Calculated properties

Within ωB97M-V//r2SCAN+rVV10, the reaction O-Hf(C5H5)2Me* + H2O → O-Hf(C5H5)2(OH)* + CH4 (co-reactant's ligand exchange; following O-H* + HfCp2Me2 → O-Hf(C5H5)2Me* + CH4; the grafted Hf is bonded to one O of the surface) on α-cristobalite SiO2(101) with single silanols (one OH per surface Si) at 4.9 per nm² (1.63 nm² supercell) (remark: not checked against measurements) is found to have an E_ads before reaction (negative = bound) of -0.60 eV, a reaction energy from separated reactants to separated products of -1.69 eV, a ΔE_rxn from the separated reactants to the adsorbed products, prior to desorption of -1.91 eV and an energy cost of desorbing the gaseous product from the surface of 0.22 eV.